crystal	space group	functional	calculated band gap [eV]
Zr5FeZn4	P4/mmm	HSE	0.0